Simulation summary

According to DD-RSH-CAM, ZrTiPt2Si2 (P-4m2) has a computed direct band gap of 1.495 eV.

In the lab, unstrained Bi2Se3 (tetradymite, R-3m) shows a band gap of 0.27 eV (298 K). According to r²SCAN0, orthorhombic Bi2Se3 (Pnma) (+1.5% uniaxial strain along [010]) has a computed direct band gap of 2.338 eV.

At the DFT (LDA) level, TaCd2N3 (C2/m, No. 12) shows a computed direct band gap of 1.149 eV.

Experiment gives ZnSe (F-43m) a band gap of 2.69 eV (bulk, UV-Vis absorption). At the HISS level, ZnSe (P63mc, No. 186) shows a computed direct band gap of 2.962 eV.

At the DD-RSH-CAM level, KSbI4 (C2/m, No. 12) (-0.75% (100) biaxial strain) shows a computed direct band gap of 2.821 eV.

According to TASK, C14H14Cl2N2O4Pt (C2/c, No. 15) (external pressure of 6 GPa) has a computed direct band gap of 2.666 eV.

At the DFT (LDA) level, Hg2ZnMgTe4 (I-42m, No. 121) shows a computed direct band gap of 0.325 eV.

According to M11-L, MgCdSi2As4 (I-4) has a computed direct band gap of 1.819 eV.